| Formula | Symmetry | Method | Remark | Formation energy [eV/atom] | experiment |
|---|---|---|---|---|---|
| MoFe | Cmmm | PET-OMat-S (machine-learned potential) | - | 0.1 | - |
| Ca2ZrTiO4S2 | #107 | r²SCAN | doubtful: it includes the strain energy of another functional's geometry | -3.0 | - |
| BiOF | Fddd | DFT-LDA | - | -1.8 | - |
| TiCoCuPt | P4mm | PET-OMat-S (machine-learned potential) | - | -0.3 | - |
| K4PbCTe | R3m | r²SCAN | doubtful: it includes the strain energy of another functional's geometry | -0.1 | - |
| Ba3SrZr2Pb2O12 | #107 | SevenNet-0 (machine-learned potential) | - | -2.5 | - |
| HfGeO4 | #113 | DFT-LDA | doubtful: it includes the strain energy of another functional's geometry | -2.8 | - |
| TaZrCN | #160 | PET-OMat-S (machine-learned potential) | - | -1.2 | - |
| HfMnGa2 | #65 | PET-OMat-S (machine-learned potential) | - | -0.3 | - |
| In2GaN2As | #44 | PET-OMAD-S+D3(BJ) (machine-learned potential) | - | -0.1 | - |
| TiReS2Se2 | #156 | r²SCAN | doubtful: it includes the strain energy of another functional's geometry | -0.7 | - |
| ilmenite-type LiNbO3 | - | MACE-MPA-0 (machine-learned potential) | - | -2.6 | LiNbO3 (hexagonal, R3c): formation enthalpy -1365.2 kJ/mol, or -2.8299 eV/atom (298 K) |
| Na2Cu2SeTe | #99 | GGA-PBEsol | doubtful: it includes the strain energy of another functional's geometry | -0.5 | - |
| ordered Sn0.25Ge0.75C | #12 | r²SCAN | - | 0.6 | - |
| ScSe | P63mc | PET-MAD-S 1.6 (machine-learned potential) | doubtful: it includes the strain energy of another functional's geometry | -1.4 | - |
| AuCu3Sn4 | C2/m | DFT-LDA | doubtful: it includes the strain energy of another functional's geometry | -0.1 | - |